{"compound": "amorphous In-Ga mixed oxide with a molar In-to-Ga ratio of 1:2", "system": "O atom (bonded to 2 In and 1 Ga; 2.91 Å from the defect) at an O vacancy (charge 0; the missing O was bonded to 2 In and 1 Ga; nearest metals Ga at 1.5 Å, In at 1.8 Å, In at 2.3 Å, Ga at 3.4 Å and Ga at 3.4 Å)", "method": "r2SCAN", "remark": "not checked against measurements; a learned potential made the glass; with the core hole its sign may differ", "O 1s XPS binding energy shift (initial-state approximation) referenced to the mean of all O sites in the defect-free film [eV]": -0.34, "ΔEB(O 1s, initial state) with respect to the same site in the defect-free cell [eV]": -0.14}
{"compound": "amorphous In-Ga mixed oxide with a molar In-to-Ga ratio of 1:5", "system": "O atom (bonded to 1 In and 2 Ga; 3.69 Å from the defect) at interstitial H (charge -1; as a hydroxyl; nearest metals Ga at 2.5 Å, Ga at 2.5 Å, Ga at 2.6 Å, Ga at 2.6 Å and Ga at 2.9 Å)", "method": "r2SCAN", "remark": "not checked against measurements; a learned potential made the glass; metals trap two of the electrons, and in HSE06 such forms are almost never as stable as charge +1; includes a lasting rearrangement of the glass; without the cell's charged background, about 0.2 eV higher per unit of positive charge; with the core hole its sign may differ", "O 1s XPS binding energy shift (initial-state approximation) referenced to the mean of all O sites in the defect-free film [eV]": -0.04, "ΔEB(O 1s, initial state) with respect to the same site in the defect-free cell [eV]": -0.03}
{"compound": "amorphous Ga-Zn mixed oxide with a molar Ga-to-Zn ratio of 1:5", "system": "O atom (bonded to 1 Ga and 3 Zn; 3.36 Å from the defect) at interstitial H (charge -1; as H on metal; nearest metals Zn at 1.6 Å, Ga at 2.6 Å, Zn at 2.7 Å, Zn at 3.0 Å and Ga at 3.0 Å)", "method": "r2SCAN", "remark": "not checked against measurements; a learned potential made the glass; usually not the lowest form at this charge; includes a lasting rearrangement of the glass; without the cell's charged background, about 0.2 eV higher per unit of positive charge; with the core hole its sign may differ", "O 1s XPS binding energy shift (initial-state approximation) referenced to the mean of all O sites in the defect-free film [eV]": -0.30, "ΔEB(O 1s, initial state) with respect to the same site in the defect-free cell [eV]": -0.17}
{"compound": "amorphous In-Ga mixed oxide with a molar In-to-Ga ratio of 2:1", "system": "O atom (bonded to 3 In and 1 Ga; 3.20 Å from the defect) at an O vacancy holding one H (charge +1; as H on metal; the missing O was bonded to 2 In and 1 Ga; nearest metals In at 1.9 Å, Ga at 2.0 Å, In at 2.5 Å, In at 3.4 Å and In at 3.4 Å)", "method": "r2SCAN", "remark": "not checked against measurements; a learned potential made the glass; without the cell's charged background, about 0.2 eV higher per unit of positive charge; with the core hole its sign may differ", "O 1s XPS binding energy shift (initial-state approximation) referenced to the mean of all O sites in the defect-free film [eV]": 0.34, "ΔEB(O 1s, initial state) with respect to the same site in the defect-free cell [eV]": 0.20}